First-principles data

With r2SCAN ΔSCF on r2SCAN+rVV10 geometries, we obtain for an O atom (bonded to Mo; one of 2 alike) of intact adsorbed MoO2Cl2 on Si(100)-(2×1), with one NH2 and one H on each dimer, and every NH2 on the same side of the row (coverage 0.85 per nm²) (remark: not checked against measurements; at best metastable, as a reacted form is lower) an O 1s initial-state shift vs. Mo-bound O in MoO<sub>2</sub>Cl<sub>2</sub>(g) of -1.81 eV.

Calculations on an O atom (bonded to C, and to Al of the surface) of intact adsorbed HCOOH on bare alpha-Al<sub>2</sub>O<sub>3</sub> (0001) (at a coverage of 0.73/nm²) with r2SCAN ΔSCF on r2SCAN+rVV10 geometries (remark: not checked against measurements; at best metastable, as a reacted form is lower) yield an O 1s initial-state shift vs. C-bound O in HCOOH(g) of 2.17 eV.

With r2SCAN ΔSCF on r2SCAN+rVV10 geometries, we obtain for an O atom (in C9H17HfN2O3; bonded to 2 O) of the adsorbed product of the step O-Hf(C5H5)(NMe2)2* + O3 → O-Hf(NMe2)2(C5H5O3)* (earlier: HfCp(NMe2)3 binds at O-H and loses NMe2 as HNMe2) on α-cristobalite SiO2(101) with 4.9 single silanols per nm² (coverage 0.61 per nm²) (remark: not checked against measurements; the product may have lower forms) an initial-state part of the O 1s shift (relative to O bonded to 2 O in gaseous O3) of -4.87 eV.

Calculations on an O atom (bonded to 2 Si at 1.63 Å with an angle of 128°; 3.4 Å from the defect's centre; 4.7 Å into the amorphous SiO2 from the interface) at a Si dangling bond (backed by three O) (charge 0; spin moment 1 μB; 3.1 Å into the amorphous SiO2 from the interface) in a stack of SiO<sub>2</sub>/Si(001) with PBEsol ΔSCF on HSE06 geometries (remark: atoms' shifts narrowly missed their lab check; one small model of the interface) yield an initial-state part of ΔE<sub>B</sub>(O 1s) w.r.t. the mean E<sub>B</sub> of interior sites in amorphous SiO<sub>2</sub> with the defect absent of 0.11 eV and an O 1s binding energy shift arising from final-state effects, relative to the average line inside the amorphous SiO<sub>2</sub> in the absence of the defect of -0.13 eV.

Calculations on a surface O atom (bonded to O and 2 Ga; 2.4 Å below the adsorbate-free surface's top heavy atom; one of 2 alike) beside reacted XeF2 (split into Xe (on Zn) and 2 × F (on Ga)) on clean amorphous InGaZnO<sub>4</sub> surface (at a coverage of 0.86/nm²) with r2SCAN ΔSCF on r2SCAN+rVV10 geometries (remark: its lab check passed, but had no case like this; one small patch, and a learned potential made the glass; other products may be lower) yield an initial-state contribution to the O 1s core-level shift relative to the substrate peak of 1.93 eV.

With r2SCAN ΔSCF on r2SCAN+rVV10 geometries, we obtain for an O atom (in O2; bonded to O, and to 2 Hf of the surface; O-O 1.40 Å, O-surface Hf 2.19 to 2.30 Å) of reacted O3 (split into O2 (on Hf) and O (on Hf and O)) on clean monoclinic HfO<sub>2</sub>(001) surface (at a coverage of 0.95/nm²) (remark: its lab check passed, but had no case like this; the surface is metastable, as it has a lower form; other products may be lower) an initial-state contribution to the O 1s core-level shift relative to the substrate peak of 2.43 eV.